Simulation summary

tetragonal PtS (under biaxial strain of -0.8% in the (110) plane) was studied in optB86b-vdW, where its energy relative to the unstrained cell equals 1.020 meV/atom and its mean in-plane stress, positive in tension equals -1.066 GPa.
Ag3AlGa2O6 in C2/m, No. 12 (+2% uniaxial strain parallel to [001]) was studied in r2SCAN, where its energy relative to the unstrained cell equals 2.362 meV/atom and its uniaxial stress, positive in tension equals 3.414 GPa.